## aqueous oxidation of the Ge-Si bond of Ge(OH)-Si at a corner of a ten-atom cage cut from silicon and capped with H, as on a (111) face, with Si elsewhere (a cluster model of SiGe) by H2O2, 3 further explicit waters, etchant at 1 mol/L, multistep oxidation
LC-ωPBE-D3(BJ)/SMD//B3LYP-D4 results
remark: this method missed its lab check
Gibbs energy of the reactant complex relative to the separated reactants (25 °C): 18.0 kJ/mol
Gibbs energy of the first transition state relative to the separated reactants (Si-O forms and 3 H transfers, 25 °C): 83.5 kJ/mol
Gibbs energy of the first intermediate relative to the separated reactants (with the bond whole, 25 °C): 82.4 kJ/mol
Gibbs energy of the second transition state relative to the separated reactants (Ge-Si breaks, 25 °C): 108.3 kJ/mol
Gibbs energy of the second intermediate relative to the separated reactants (with the bond broken and nothing in its place, 25 °C): 83.1 kJ/mol
Gibbs energy of the third transition state relative to the separated reactants (Ge-O forms, O-O breaks and 2 H transfers, 25 °C): 121.3 kJ/mol

## Ge, Co on a lattice site, at the measured lattice, charge -2, spin 3/2, about Td symmetry, nucleus: Ge with 4 Ge at 2.44 to 2.45 Å, 6.18 Å from the atom with the most spin, mean of 12 alike
DFT-HSE06 results
net spin on the atom (in its Voronoi cell): 0.011 electrons
net s spin on the atom (in its PAW sphere): 0.003 electrons
net p spin on the atom (in its PAW sphere): 0.005 electrons

## wurtzite-type ZnO(0001) layer contacted on both sides by grounded MoSi2(110) electrodes, 8 cation planes thick, tetragonal MoSi2 strained to fit the film, abrupt single-domain model
RPBE on r²SCAN+rVV10 geometries results
remark: the same calculation in HSE06 missed its lab check; the electrode is strained by up to 5.6%; carriers spilled into the film in r2SCAN+rVV10, so barriers and fields reflect a pinned band edge, not the interface
electron barrier (interface that the polarization points away from): -0.75 eV
electron barrier (interface that the polarization points toward): 0.03 eV
hole barrier (interface that the polarization points away from): 1.66 eV
hole barrier (interface that the polarization points toward): 0.88 eV

## IrSi (space group Pnma, No. 62), I interstitial, another low site, I takes a site of Si and pushes that atom out, I next to 6 Ir and 3 Si, host Si displaced off the lattice sites, 0.13 Å from the nearest ideal Si site
DFT-r2SCAN results
remark: not checked against measurements; the lowest interstitial has a host atom off its site, which may take a high barrier to reach; the small cell strains the interstitial, raising its energy
relative energy (above r2SCAN's most stable site, which has I next to 6 Ir and 3 Si, host Si displaced off the lattice sites; without zero-point energy): 0.10 eV

## amorphous Ga-Zn oxide (Ga:Zn = 1:2), O atom (bonded to 4 Zn; 3.87 Å from the defect) at an O vacancy with one H 2.1 Å away (charge +1; as H on metal; the missing O was bonded to 3 Ga; the metals nearest to the vacant site are Ga at 1.9 Å, Ga at 2.2 Å, Ga at 2.4 Å, Zn at 2.6 Å and Zn at 2.7 Å)
HSE06 on r²SCAN geometries results
remark: such values missed their lab check; a learned potential made the glass
quadrupole coupling C_Q of ¹⁷O: 1.14 MHz

## the gas-phase protolysis TiBr3F + HF → TiBr2F2 + HBr
PW6B95-D3(BJ)//ωB97X-D3(BJ) results
remark: the same calculation in ωB97M-V missed its lab check on transition metals' reaction enthalpies
reaction enthalpy at 298 K: -20.6 kJ/mol

## outward diffusion of N at the Ru(10-10) surface, the most weakly bound atom of an adsorbed layer of 10.1 N atoms/nm² (7 per cell), with the others left on the surface, from its most stable site up to 2.15 Å deep to that on the surface
rev-vdW-DF2 results
remark: not checked against measurements; metastable, as a structure with another adatom moved lies lower; the saddle leads to a state with another adatom moved
overall barrier (without zero-point energy): 0.40 eV
zero-point correction to the barrier: -0.03 eV
rate prefactor (300 °C): 9.6e+12 s⁻¹

## H interstitial in amorphous In-Ti-O (In:Ti = 5:1), charge -1, with H bonded to In at 1.82 Å, In at 1.93 Å, and 2.63 Å from the nearest O
DFT-r2SCAN results
remark: a learned potential made the glass; this method's wavenumbers just missed their lab check
highest harmonic wavenumber of H: 1706 cm-1
Bader charge of H: -0.43 e

## WC (space group P-6m2, No. 187), vacancy-mediated migration of Hf, on W's site, paired with a vacancy of W, rich limits set by the pure elements or spontaneous vacancies, ignoring other compounds
RPBE on r²SCAN geometries results
remark: the same calculation in r2SCAN missed its lab check; may not be converged with the cell's size; diffusion in real samples may be far faster
activation energy of diffusion with equilibrium vacancies (W-rich): 9.28 eV
activation energy of diffusion with equilibrium vacancies (C-rich): 8.87 eV

## Si30B8O72 model of borosilicate glass with four B for every 15 Si, reaction Si-O + HCl → Si-Cl + H-O of one molecule with one Si-O bond, at one 1.62 Å bond picked as typical, with the attacked Si bonded to 4 O, and the leaving O to 2 Si at an angle of 151° to the bond
PBE0-D3(BJ) on r²SCAN+rVV10 geometries results
remark: the glass is a bond-switching model
calculated gap of the cell at Γ (before the molecule comes): 8.25 eV
calculated gap of the cell at Γ (with the molecule beside it, before it reacts): 8.15 eV
calculated gap of the cell at Γ (at the transition state): 7.25 eV
calculated gap of the cell at Γ (in the product): 7.83 eV

## ZnTe (F-43m) with Cl on 6.25% of the Te sites (1.1×10²¹ cm⁻³), periodic array of neutral dopants, at the undoped r2SCAN+rVV10 lattice, no spin-orbit coupling
DFT-r2SCAN results
remark: not checked against measurements; the sampled k-points may miss some valleys
Fermi level above the conduction band edge (undoped host with as many electrons in jellium): 0.689 eV

## H-terminated Si(100)-(2×1) (one H per dimer atom), band of the C-C stretch of CH3 bonded to C (mixed with the rock of CH3 bonded to C; the higher in wavenumber of 2 such; one mode per cell) at the reacting site after the step Si-H* + Ru(EtCp)(dmpd) → Si-Ru(EtCp)* + Hdmpd (dmpd = 2,4-dimethylpentadienyl), 1.2 nm² cell
rev-vdW-DF2 results
remark: the product may have lower forms
harmonic wavenumber: 1046 cm-1

## TaSi2 (space group P6222, No. 180), Cd in solid solution, rich limits set by the pure elements or spontaneous vacancies, ignoring other compounds
RPBE on r²SCAN geometries results
remark: the same calculation in r2SCAN missed its lab check
equilibrium activation energy of diffusion by Si vacancies, from its most stable site (Ta-rich): 1.94 eV
equilibrium activation energy of diffusion by Si vacancies, from its most stable site (Si-rich): 2.61 eV

## gas-phase proton-transfer reaction Mo(NH2)2Cl3 + NH3 → Mo(NH2)3Cl2 + HCl
ωB97X-D3(BJ) results
Mo-N distance (new bond in the first product): 1.92 Å
Mo-N Mayer bond order (new bond in the first product): 1.20
Hirshfeld charge on the Mo in the first product: 0.75 e
H-Cl distance (new bond in the second product): 1.28 Å
H-Cl Mayer bond order (new bond in the second product): 0.99

## clean (0001) surface of cobalt, surface Co atom (bonded to 9 Co, and to 2 C of the adsorbate; 0.1 Å above the adsorbate-free surface's top heavy atom; one of 3 alike) beside intact adsorbed thiophene, coverage 1.19 per nm²
r²SCAN ΔSCF on r²SCAN+rVV10 geometries results
remark: its lab check passed, but had no case like this; its calibration, in a metal, may not carry over; at best metastable, as a reacted form is lower; about the mean of a spin-split line
core-level Co 2p3/2 binding energy (from the Fermi level, calibrated to one measured line): 778.32 eV

## reconstructed bare monoclinic HfO2(001) with O then replaced by S at 8.5 per nm², recoil ejection of Hf from the surface, kick along the outward normal to the Hf atom, which has 2 Hf-O and 4 Hf-S bonds to the surface and lies 1.38 Å below the highest atom, 1.06 nm² cell at 0 K
r²SCAN molecular dynamics results
remark: not checked against measurements; may be off, as the trajectory didn't conserve energy well; it passes close to another atom; from the kinematics of one elastic head-on hit from behind, so not a sputtering threshold
minimum He ion energy to give the threshold recoil: 160 eV
minimum Ne ion energy to give the threshold recoil: 37.6 eV
minimum Ar ion energy to give the threshold recoil: 23.0 eV
minimum Kr ion energy to give the threshold recoil: 15.8 eV
minimum Xe ion energy to give the threshold recoil: 14.1 eV
minimum electron energy to give the threshold recoil: 673 keV

## polar orthorhombic (Pca21) Hf0.5Zr0.5O2 with La on 12.5% of the cation sites and Mo on 6.25% of the cation sites, stress-free, one quasi-random Hf13Zr13La4Mo2O64 cell
DFT (LDA) results
remark: not checked against measurements
mean optical permittivity: 5.52

## amorphous In-Ga-Zn-O (In:Ga:Zn = 10:1:1), O atom (bonded to 2 In, 1 Ga and 1 Zn; 2.98 Å from the defect) at an O vacancy holding one H (charge +1; as H on metal; the missing O was bonded to 3 In and 1 Ga; nearest metals Ga at 1.9 Å, In at 2.3 Å, In at 2.5 Å, In at 2.8 Å and In at 3.5 Å)
LAK on r²SCAN geometries results
remark: such values missed their lab check; a learned potential made the glass
quadrupole coupling C_Q of ¹⁷O: 3.02 MHz

## a-GaZnO (Ga:Zn = 1:1), O atom (bonded to 2 Ga and 1 Zn; 3.17 Å from the defect) at interstitial H (charge -1; as H on metal; nearest metals Zn at 1.6 Å, Ga at 2.1 Å, Ga at 2.4 Å, Zn at 3.0 Å and Zn at 3.1 Å)
DFT-r2SCAN results
remark: not checked against measurements; a learned potential made the glass; usually not the lowest form at this charge; without the cell's charged background, about 0.2 eV higher per unit of positive charge; with the core hole its sign may differ
initial-state O 1s binding-energy shift (relative to its element's mean in the defect-free film): -0.07 eV
initial-state O 1s binding-energy shift (relative to the same atom without the defect): -0.04 eV

## an extra Y atom in amorphous SiOₓ with x = 1.5, charge +1, Fermi level at mid-gap, mean over cells' lowest sites
PBEsol on r²SCAN geometries results
remark: not checked against measurements; the glass is a bond-switching model; the glass settled further in some cells
solution energy (against bulk Y): -0.07 eV
solution energy (against a free Y atom): -4.68 eV

## 4H-SiC, interstitial Si, 4H polytype, charge +1, spin 1/2, about C1 symmetry, nucleus: Si with 3 C at 1.84 to 1.86 Å and 6 Si at 2.31 to 2.36 Å, part of the defect, 2.36 Å from the atom with the most spin
DFT-HSE06 results
remark: this charge is never the stable one; probably depends on the cell's size; sensitive to the k-mesh; the isotropic part lacks core polarization
principal ²⁹Si hyperfine value (smallest in size): -17.5 MHz
principal ²⁹Si hyperfine value (middle in size): -18.5 MHz
principal ²⁹Si hyperfine value (largest in size): -26.4 MHz

## bilayer of α-In2Se3-type In2Te3 (fourfold side down) in AbBcA AcCbA stacking, sites lettered from the bottom, anions in capitals
HSE06-D3(BJ) on r²SCAN+rVV10 geometries results
remark: not checked against measurements; a layer's own planes slip at some shifts, so it may keep its form only by symmetry; sensitive to the layer spacing, which this method didn't relax
energy relative to AbBcA BaAcB stacking: 195.73 meV per unit cell

## monoclinic ZrO2 (space group P21/c, No. 14), defect pair of a La atom occupying a Zr lattice site and the H interstitial, charge -1, spin 1/2, about C1 symmetry, nucleus: Zr with 7 O at 2.14 to 2.23 Å and 1 H at 2.37 Å, with the most spin
DFT-HSE06 results
remark: hardly checked against measurements for such a metal; this charge is never the stable one; the orbital term is left out, and may be large; the isotropic part lacks core polarization
axial ⁹¹Zr hyperfine coupling b (A∥ = a + 2b): -12.4 MHz

## bare rutile-phase TiO2(110) slab, ligand transfer O* + TiF4 → O-TiF3* + F*, which hands F to a top Ti atom (originally bonded to 5 O), 1.15 nm² cell
r²SCAN+rVV10 results
remark: sensitive to the slab's thickness
length of the new F-Ti bond in the product: 1.77 Å
length of the new Ti-O bond in the product: 2.27 Å

## hydroxylated α-Al2O3(0001), with 15.3 bridging OH per nm², band of the antisymmetric Al-O stretch of OH bonded to two Al (one mode per cell) at the reacting site after the step Ru(chd)(CO)3 → Ru(chd)(CO)2* + CO (chd = 1,3-cyclohexadiene), 1.4 nm² cell
DFT-PBEsol results
remark: the product may have lower forms
mean length of the stretching bonds: 1.886 Å

## interstitial H near the GeO2/Ge(111) interface, 5.8 Å into the amorphous GeO2 from interface 1, bonded to 1 O at charge +1, bonded to 1 O at charge -1
HISS results
remark: one site in one model; shallow levels aren't counted; includes a wider rearrangement of the stack; its depth differs with its charge
stable charge across the gap of Ge: 1 e

## α-quartz SiO2(10-10) with 7.6 vicinal silanols per nm², after adsorbing 3.1 HCl per nm², 1.31 nm² cell
rev-vdW-DF2//r²SCAN+rVV10 results
shift of the vacuum level from the unmodified surface (against the potential deep in the slab): 0.13 eV

## amorphous In-Ga-Zn-O (In:Ga:Zn = 2:1:2), O atom (neighbours In at 2.07 Å (which has 5 O), In at 2.08 Å (5 O), In at 2.09 Å (5 O)), defect-free, quenched sample 5, 1 eV broadening, energy scale calibrated to ZnO's measured peak
LAK with a full core hole on r²SCAN geometries results
remark: such values missed their lab check; a learned potential made the glass
onset of the O K-edge absorption (where the cross-section reaches 0.25 Mb): 531.26 eV
centroid of the O K-edge absorption (over 528 to 548 eV): 538.73 eV
peak energy of the O K-edge absorption (1st of 4 peaks): 532.7 eV
peak energy of the O K-edge absorption (2nd of 4 peaks): 539.2 eV
peak energy of the O K-edge absorption (3rd of 4 peaks): 542.2 eV
peak energy of the O K-edge absorption (4th of 4 peaks): 546.1 eV

## the transition state of the gas-phase protolysis Rh(MeCp)(chd) + N2H4 → Rh(NH2NH)(chd) + MeCpH, singlet path; MeCpH: 1-methylcyclopentadiene, chd: 1,3-cyclohexadiene
ωB97X-D3(BJ) results
H-C distance (forming bond): 1.21 Å
H-C Mayer bond order (forming bond): 0.69

## diffusion of the interstitial C along the (103)[010] symmetric tilt grain boundary in C11b WSi2
DFT-PBEsol results
remark: not checked against measurements
migration barrier (along [010]): 2.23 eV
migration barrier (along [-301]): 2.92 eV
migration barrier in the easiest direction minus the bulk's: 1.31 eV
migration barrier in the easiest direction minus the bulk's, plus the segregation energy: -1.32 eV

## AlAs (space group F-43m), recoiling As atom, bonded to 4 Al, 144-atom cell at 0 K, kicked about 3° off [-1-1-1], 3° from pointing at a bonded neighbour, on a line that passes 0.1 Å from the Al atom 2.5 Å ahead
r²SCAN molecular dynamics results
remark: not checked against measurements
energy stored in the relaxed damage (after a recoil of 11.9 eV): 5.43 eV

## GaAlSb2 (space group P-4m2), interstitial Ar, an ordered alloy, with the pure elements as reservoirs
r²SCAN+rVV10 with HSE06 band edges results
remark: a lower state may be missing; not checked against measurements
formation energy with Fermi level in mid gap: 3.07 eV
most stable charge with Fermi level in mid gap: 0.00 e